Compound	Space group	System	Theory	Result
orthorhombic Bi₃Te	No. 47	-	DFT-LDA	mean atomic volume 32.2 Å3/atom
orthorhombic Ca₃CdO₄	No. 65	-	r²SCAN+rVV10	shear modulus of elasticity 73 GPa; elastic modulus 185 GPa
orthorhombic Cr₃SiB₄	No. 47	-	GGA-PBEsol	shear modulus of elasticity 169 GPa; elastic modulus 426 GPa
HfTaN2	Pbcm	-	r²SCAN	shear modulus of elasticity 185 GPa; elastic modulus 463 GPa
Ni7SbAs2	I4/mmm	-	r²SCAN	shear modulus of elasticity 34 GPa; elastic modulus 96 GPa
tetragonal Li₂BeSiS₄	No. 82	(100)-oriented surface	r²SCAN	E_surf 0.58 J/m^2
orthorhombic HfTiIr	No. 74	(013)-oriented surface	r²SCAN	E_surf 2.51 J/m^2
hexagonal Sr₄Cd₃Si₅	No. 194	spin-orbit: if heavy	r²SCAN	lowest principal value of ρe-ph at 300 K from r2SCAN with any correction for spin-orbit interaction 129.51 μΩ-cm; ρ_max/ρ_min over directions (r2SCAN, SOC-corrected where applicable) 2.43; Ziman resistivity ρe-ph at T = 77 K (r²SCAN plus SOC correction, if any) 30.47 μΩ-cm; phonon-limited TCR at 300 K 0.355 % per K; Drude relaxation time at 300 K (r2SCAN, with any spin-orbit correction) 7.2 fs; Drude plasma energy at the r2SCAN level, with any correction for the spin-orbit interaction 2.05 eV